Computed values

rev-vdW-DF2 run on NbSnS₂Se₂ [P3m1] (remark: doubtful: it includes the strain energy of another functional's geometry) finished: heat of formation = -0.56 eV atom⁻¹